Calculated properties

* In2VTe4 [P-3m1]: r2SCAN+rVV10 formation energy per atom -0.5 eV/atom
* LaPdCuSi$_2$(101) surface [No. 119]: r2SCAN surface energy σ 1.5 J/m2
* vanadium monosulfide [No. 194]: r2SCAN magnetic moment 0.0 μB/atom
* LaCo3CuC [P6/mmm]: r2SCAN crystal density 8.57 g/cm^3, energy relative to the most stable decomposition products 125 meV per atom, cohesive energy 4.96 eV/atom, electronic DOS g(E$_F$) 0.31 per eV per atom
* ThMnSi2 [Cmcm]: r2SCAN shear elastic modulus 73 GPa, Young's modulus of elasticity 177 GPa
* Cd$_2$ZnSe$_3$ [No. 44]: r2SCAN mean atomic volume 27 Å3/atom
* Zn$_3$Te$_2$S(22$\bar{1}$) surface [No. 9]: r2SCAN+rVV10 surface energy σ 0.6 J/m2
* Zr6MnBi2 [P-62m]: r2SCAN calculated bandgap energy 0.0 eV